Task: estimate the hybrid DFT (HSE06) result for F6 In1 Th1 Tl1 (Pm).
Answer: net spin moment 0.0 μ_B/atom